Task: estimate the LAK on r2SCAN geometries result for an O atom (bonded to 1 In, 1 Ga and 2 Zn; 3.22 Å from the defect) at interstitial H (charge -1; as H on metal; nearest metals Zn at 1.7 Å, In at 1.8 Å, Zn at 2.6 Å, Ga at 3.2 Å and Zn at 3.2 Å) in amorphous In-Ga-Zn oxide (In:Ga:Zn = 1:1:4) (remark: such values missed their lab check; a learned potential made the glass; usually not the lowest form at this charge).
Answer: ¹⁷O C_Q -2.92 MHz

Q: What does PBEsol + transition-state theory with r2SCAN vibrations give for substitutional Ta on the Si sublattice paired with a single Si vacancy in hexagonal TaSi2 (P6222, no. 180) (remark: the same calculation in r2SCAN missed its lab check on diffusion in compounds)?
A: The log10 of the basal-plane defect diffusion coefficient in cm²/s at 300 °C is -22.2.

Task: estimate the TASK on r2SCAN+rVV10 geometries result for a shorted capacitor of tetragonal (P4mm) KNbO3 (001) between TiC(001) electrodes (16 cation planes thick, ending in NbO2 below and KO above, rock-salt TiC strained to fit the film, abrupt single-domain model) (remark: not checked against measurements; the electrode is strained by up to 8.1%; sensitive to the k-mesh; carriers spilled into the film in r2SCAN+rVV10, so barriers and fields reflect a pinned band edge, not the interface; such voltages were far off in lab checks, mostly with the wrong sign).
Answer: built-in potential difference at zero D field (electron SBH, top minus bottom) 0.27 V

Task: estimate the transition-state theory on HSE06-D3(BJ)//r2SCAN+rVV10 result for the reaction Si3H8(g) → SiH(SiH3)2* + H* (dissociative adsorption) at neighbouring atoms of two dimers in one row (bare Ge and bare Ge) on bare silicon (001) wafer surface, 2×1 reconstructed (2.36 nm² surface cell) (remark: r2SCAN+rVV10 missed its lab check on barriers; a state with two lone dangling bonds may have a lower, spin-polarized form).
Answer: log10 of the surface reaction rate constant in s⁻¹, starting from the adsorbed state, at 800 °C 9.7 and log10 of the surface reaction rate constant in s⁻¹, starting from the adsorbed state, at 1000 °C 10.1

Q: What does RPBE//rev-vdW-DF2 give for the decomposition of surface-bound HCO to surface-bound CO and hydrogen adatom on Mo(110)?
A: The intrinsic activation energy of the surface step, from the adsorbed reactant is 0.53 eV.

Task: estimate the scalar-relativistic r2SCAN result for an isolated neutral Tc–Cd atom pair (lowest-energy state found, classical scattering from the repulsive branch, Cd incident on Tc at rest, as a function of laboratory energy) (remark: not checked against measurements).
Answer: nuclear stopping cross-section εn at an incident energy of 215 eV 547 eV Å², nuclear stopping cross-section εn at an incident energy of 644 eV 1030 eV Å², nuclear stopping cross-section εn at an incident energy of 2148 eV 1960 eV Å² and nuclear stopping cross-section εn at an incident energy of 6445 eV 3230 eV Å²

Q: What does DD-PBE0 on HSE06 geometries give for a Fe substitutional on Hf in monoclinic HfO2 (P21/c, no. 14) (charge -2, spin 2, about C1 symmetry, nucleus: O with 3 Hf at 2.08 to 2.19 Å and 1 Fe at 2.31 Å, 2.31 Å from the atom with the most spin)?
A: The Fermi contact hyperfine coupling a_iso of ¹⁷O is -6.64 MHz, the anisotropic part b of the ¹⁷O hyperfine interaction (A∥ = a_iso + 2b) is -1.71 MHz, the e²qQ/h for ¹⁷O is 0.46 MHz and the ∫(ρ↑ − ρ↓) dV over the atom's Voronoi cell is 0.029 electrons.

Q: What does CCSD(T)//ωB97X-D3(BJ) give for dissociative electron attachment to gas-phase OCH2CF3 producing CF3⁻ and HCHO (parent molecule: 2,2,2-trifluoroethoxyl radical) (remark: not checked against measurements)?
A: The thermochemical threshold Eth(0 K) is -0.99 eV.

Task: estimate the r2SCAN+rVV10 result for the reaction SiH3CH3(g) → SiH2CH3* + H* (dissociative adsorption) at the two atoms of one dimer (bare Si and bare Si) on clean, fully strained Si0.75Ge0.25(001)-2×1, lattice-matched in plane to Si (strain −1.0%) (2.36 nm² surface cell) (remark: one random arrangement of the alloy).
Answer: zero-point correction to Ea from the adsorbed state -0.02 eV, zero-point correction to ETS, with the separated reactants as the zero of energy 0.01 eV, zero-point vibrational contribution to ΔE_ads in the pre-reaction state 0.03 eV and change in the product's energy relative to the separated reactants on including ZPE 0.04 eV

Task: estimate the HISS result for an O vacancy near the interface of orthorhombic Hf0.5Zr0.5O2(100) on amorphous SiO2 (0.3 Å beyond interface 1, inside orthorhombic Hf0.5Zr0.5O2) (remark: one site in one model; the same calculation in HSE06 missed its lab check).
Answer: (+2/0) charge transition level above the VBM of orthorhombic Hf0.5Zr0.5O2 4.54 eV, (0/-1) charge transition level above the VBM of orthorhombic Hf0.5Zr0.5O2 5.72 eV and (-1/-2) charge transition level above the VBM of orthorhombic Hf0.5Zr0.5O2 5.80 eV

Q: What does r2SCAN+rVV10 give for wurtzite-type Al0.83Sc0.17N containing O at 12.5% of anion sites and charge-balancing cation vacancies at 4.17% of cation sites (zero stress, one Al38Sc8N42O6 special quasirandom structure (SQS), single-domain) (remark: this method missed its lab check)?
A: The d33 is 14.3 pm/V, the d31 is -5.6 pm/V, the d15 is -2.7 pm/V and the d33,f (clamped film, along c) is 8.86 pm/V.

Q: What does ωB97M-V/C-PCM//B3LYP-D4 give for ethylenediamine-mediated hydrolysis of the organosilicate low-k model compound Si(OSiH3)3–CH3 at its Si–C bond in aqueous medium (3 extra explicit H2O, [etchant] = 1 M, associative pathway) (remark: this method missed its lab check; the change with temperature is unreliable)?
A: The log10 of the Eyring rate constant per bond (s⁻¹) at 80 °C and 1 M etchant is -12.1.